compound	symmetry	system	functional	remark	result
Ba$_{2}$Au$_{5}$Ga(100) slab	I4mm, No. 107	16.3 Å film	HSE12	doubtful	mean density of states in a window of roughly ±0.2 eV centred on E$_{F}$ 0.256 states/eV per atom
VPt$_{4}$(110) slab	I4/m, No. 87	4.3 Å film	r2SCAN+SOC	-	mean density of states in a window of roughly ±0.2 eV centred on E$_{F}$ 1.421 states/eV per atom
SrNi4Ga2	I4/mcm	(101) surface, 5.2 Å film	r2SCAN+rVV10	-	E$_{surf}$ 1.42 J m-2
Ag$_{2}$Cu$_{3}$	I4/mmm, No. 139	-	DFT (PBEsol)	-	heat of formation 0.06 eV per atom
YZnRhGe2	I-4m2	-	rMS-RPBEl	-	mean density of states in a window of roughly ±0.2 eV centred on E$_{F}$ 0.384 states/eV per atom
Cu2MnGaSe4	I-42m	neutral Mn vacancy, 32-atom cell	PBEsol+DMFT	-	max. long-lived d moment (PM state) 4.294 μ_B; maximum instantaneous local moment of a d shell 4.360 μ_B
Mn$_{3}$Ge(0001) slab	P6$_{3}$/mmc, No. 194	6.2 Å film	DFT (PBEsol)	doubtful	mean density of states in a window of roughly ±0.2 eV centred on E$_{F}$ 0.886 states/eV per atom; spin polarization near the Fermi level -33.12 %; largest atomic spin magnetic moment 2.141 μ_B
Cs2Li3At5	C2/m	(010) surface, 9.6 Å film	WC	doubtful: it includes the strain energy of another functional's geometry	E$_{surf}$ 0.11 J m-2
Ag$_{4}$Zn$_{3}$	P6/mmm, No. 191	-	DFT (PBEsol)	-	compression modulus 108 GPa
Ba2NbIrO6	Fm-3m	Bi substituting for Ba, 1 in 8	TASK	-	largest atomic spin magnetic moment 0.168 μ_B
V3S4	P63/m	Te substituting for S (4-fold site), 1 in 16	HSE12	-	mean density of states in a window of roughly ±0.4 eV centred on E$_{F}$ 0.170 states/eV per atom
Ba$_{5}$TaNb$_{3}$O$_{15}$	P3m1, No. 156	-	DFT (PBEsol)	-	energy of mixing ΔE$_{mix}$ (reference states: Ba$_{5}$Ta$_{4}$O$_{15}$ and Ba$_{5}$Nb$_{4}$O$_{15}$, both in space group P$\bar{3}$m1) -3.884 meV atom⁻¹
Au$_{2}$Cu$_{2}$Sn(100) slab	P4/mbm, No. 127	13.8 Å film	hybrid DFT (HSE06)	-	mean density of states in a window of roughly ±0.2 eV centred on E$_{F}$ 0.263 states/eV per atom
Zr$_{12}$Si$_{4}$O$_{31}$F	Cm, No. 8	-	DFT (r2SCAN)	-	unit-cell parameter a 22.01 Å; cell parameter along the b axis 7.092 Å; c lattice constant 6.993 Å
CeRh2Sn2	P4/nmm	-	DFT (PBEsol)	-	volume per atom 20.8 Å^3/atom
La$_{3}$ScO$_{6}$	Cmc2$_{1}$, No. 36	H atom occupying an O lattice site (HO) (site 1 of 4), 1 in 24	DFT (r2SCAN)	doubtful: the cells may differ in a second way, such as a distortion that only some of them made, so their differences needn't come from the stated change	energy of substitution 6.20 eV